First-principles data

a-Ge–Te–Se (31 at.% Ge, 50 at.% Te and 19 at.% Se) by r²SCAN+rVV10 (remark: a learned potential made the glass) → specific mass 5.09 g/cm3
a-Ge–Sb–Te–Se (8 at.% Ge, 27 at.% Sb, 8 at.% Te and 57 at.% Se) by r²SCAN+rVV10 (remark: a learned potential made the glass) → specific mass 4.99 g/cm3